Calculated properties

* monoclinic HfO₂, Ta(Hf)-S(O) pair: r2SCAN (remark: a level of S_O–Ta_Hf may be missing) metastable transition level above valence band (+4/+3) 0.05 eV, metastable transition level above valence band (+3/+2) 1.30 eV, metastable transition level above valence band (+2/+1) 0.60 eV
* monoclinic Ga₂O₃, Hᵢ-C(O) pair: HSE06 (remark: C_O–H_i(+5) may not be converged; the host may rearrange around C_O–H_i(+5)) metastable transition level above valence band (+5/+4) 1.91 eV, metastable transition level below conduction band (+5/+4) 2.27 eV
* theta-Al₂O₃, Hf(Al)-Ga(Al) pair: HSE06 metastable transition level above valence band (+1/0) 5.57 eV, metastable transition level below conduction band (+1/0) 1.00 eV, metastable transition level above valence band (0/-1) 5.15 eV, metastable transition level below conduction band (0/-1) 1.42 eV
* β-Si3N4 [P63/m], P on Si's site next to a vacancy of N: HSE06 (remark: P_Si–v_N can rearrange into a lower defect) metastable transition level above valence band (-1/-2) 4.26 eV, metastable transition level below conduction band (-1/-2) 1.52 eV, metastable transition level above valence band (-2/-3) 4.14 eV, metastable transition level below conduction band (-2/-3) 1.64 eV
* monoclinic ZrO₂ [P2₁/c, #14], Ti(Zr)-N(O) pair: HSE06 metastable transition level above valence band (+2/+1) 2.06 eV, metastable transition level below conduction band (+2/+1) 3.15 eV, metastable transition level above valence band (+1/0) 2.22 eV, metastable transition level below conduction band (+1/0) 2.99 eV, metastable transition level above valence band (0/-1) 1.72 eV, metastable transition level below conduction band (0/-1) 3.49 eV
* HfZrO₄ [Pc, #7], Oᵢ-Si(Hf) pair, chemically ordered alloy: r2SCAN metastable transition level above valence band (+2/+1) 0.33 eV, metastable transition level above valence band (+1/0) 0.51 eV, metastable transition level above valence band (0/-1) 1.84 eV, metastable transition level above valence band (-1/-2) 0.98 eV
* quartz (SiO₂) [P3₂21, #154], Cuᵢ-Hf(Si) pair: r2SCAN metastable transition level above valence band (+1/0) 5.06 eV
* hexagonal GaN, F(N)-C(N) pair: HSE06 metastable transition level above valence band (0/-1) 2.78 eV, metastable transition level below conduction band (0/-1) 0.42 eV